DFT results

At the r2SCAN+rVV10 level, the band of the O-H stretch of OH bonded to two Hf (one mode per cell) at the reacting site after the step OH* + EtSH → SEt* + H2O on hydroxylated m-HfO2(-111) with 2.3 terminal and 2.3 bridging OH groups per nm² (A_cell = 1.3 nm²) (remark: not checked against measurements; the product may have lower forms) shows an infrared intensity per cell for polarization perpendicular to the surface of 11 km/mol.

According to DFT (PBEsol), the band of the O-H stretch of OH bonded to two Al (the higher in wavenumber of 2 such; 2 modes per cell) at the reacting site before the step O-H* + Hf(OMe)4 → O-Hf(OMe)3* + MeOH on α-Al2O3(0001) (hydroxylated, bridging OH: 15.3 nm⁻²) (A_cell = 1.4 nm²) (remark: not checked against measurements; rough, from few k-points) has a per-cell infrared absorption intensity summed over x and y in the surface plane of 9.2 km/mol.

According to DFT (r2SCAN), a freestanding 0.38 nm thick membrane with (110) surface orientation, made of NiSi2 (space group Fm-3m, no. 225) (2 monolayers) (remark: not checked against measurements) has a per-atom excess energy E_exc vs. bulk (0 K) of 0.581 eV per atom and an energy relative to bulk, normalised to the nominal surface area (T = 0 K) of 1.36 J/m2.

At the rev-vdW-DF2 level, O2 adsorbed on Al-terminated γ-TiAl(110) (remark: this method missed its lab check on binding energies; a stray imaginary mode, so a lower structure may lie near; some starts fell apart, so it may be short-lived) shows a G_ads (harmonic), 10 Pa, 200 °C of -0.88 eV, a G_ads (harmonic), 10 Pa, 300 °C of -0.65 eV and a G_ads (harmonic), 10 Pa, 400 °C of -0.43 eV.

At the r2SCAN+rVV10 level, a substrate-free ZrO2 film 8 cation layers thick, cut parallel to the (110) plane of the monoclinic P21/c crystal (clean surface, 2×1 supercell) (remark: not checked against measurements) shows a surface stress σ_s parallel to the 10.58 Å side of the cell (+ tensile, − compressive) of -2.69 N/m, a surface stress perpendicular to the 10.58 Å cell edge (tensile positive) of 1.63 N/m and an absolute off-diagonal component of the surface stress tensor, with one axis along the 10.58 Å cell edge of 0.20 N/m.

According to DFT (PBEsol), the band of the antisymmetric C-H stretch of CH3 bonded to N (the higher in wavenumber of 2 such; 4 modes per cell) at the reacting site before the step O-H* + O-Hf(C5H5)(NMe2)2* → (O)2Hf(C5H5)(NMe2)* + HNMe2 (earlier: HfCp(NMe2)3 binds at O-H and loses NMe2 as HNMe2) on amorphous SiO2 with a surface OH density of 4.1 nm⁻² (A_cell = 1.5 nm²) (remark: not checked against measurements; one small patch, and a learned potential made the glass; rough, from few k-points) has a per-cell infrared absorption intensity summed over x and y in the surface plane of 40 km/mol.

At the hybrid DFT (HSE06) level, an Al atom (bonded to 4 O at 1.81 to 1.97 Å; 1.6 Å from the defect's centre; 2.0 Å into the amorphous Al2O3 from the interface) at an O vacancy (charge 0; 0.3 Å into the amorphous Al2O3 from the interface) in a stack of a-ZrO2-coated a-Al2O3 (remark: one small model of the interface) shows a ground-state IAO charge of Al of 0.90 e.

According to HSE06 on r2SCAN geometries, a Zn atom (bonded to 4 O at 1.93 to 2.10 Å) in InGaZnO4 in a low-density amorphous state at 5.53 g/cm³ (pristine structure from quench run 3) (remark: such values missed their lab check; a learned potential made the glass) has a ⁶⁷Zn C_Q of 21.6 MHz.

At the harmonic transition-state theory on r2SCAN+rVV10//rev-vdW-DF2 level, the reaction Ru(EtCp)(dmpd)* → Ru(EtCp)* + dmpd* on Ru(10-11) (dmpd: 2,4-dimethylpentadienyl) (remark: the same calculation in rev-vdW-DF2 missed its lab check on barriers; the path may rise further; only an estimate, as no saddle converged) shows a log10(k_f/s⁻¹) at 200 °C of 8.8, a log10(k_f/s⁻¹) at 300 °C of 9.5, a log10(k_f/s⁻¹) at 400 °C of 10.0, a log10(k_rev/s⁻¹) at 300 °C, per site at unit coverages of -22.7 and a log₁₀ of the surface reaction probability per collision from the gas phase at 300 °C of 0.0.

At the HISS level, V_O containing one H in amorphous In_1Ga_2Zn_1O_x (remark: a learned potential made the glass; not checked against measurements; some of its traps are shallow in r2SCAN, and may ionise in a larger cell) shows a standard deviation of the (+1/-1) charge transition level over sites of 0.34 eV and a σ of ε(+1/-1) over sites, after any downhill hop at each charge of 0.31 eV.

According to RPBE//rev-vdW-DF2, the reaction MoCp(CO)2(NO)(g) → Mo(s) + 1/2 C2H4(g) + C2H2(g) + HCN(g) + 3 CO(g) (remark: this method missed its lab check, putting depositions too far uphill) has a reaction energy from total electronic energies of 4.61 eV, a reaction free energy at 200 °C with each gas at 1 bar of 0.90 eV, a reaction free energy at 300 °C with each gas at 1 bar of 0.20 eV and a reaction free energy at 400 °C with each gas at 1 bar of -0.49 eV.

At the DFT (r2SCAN) level, I at a vacancy trap on the Sc sublattice of Al3Sc (space group Pm-3m, no. 221) (3 Sc and 9 Al around I, with one Al hop giving V_Al + Al_Sc) shows an I vibrational energy ħω (lowest of three modes, frozen host lattice) of 11 meV, a second-lowest of the three local vibrational mode energies of I (host atoms fixed) of 13 meV and an energy of the highest of the three local vibrational modes of I in a frozen host lattice of 15 meV.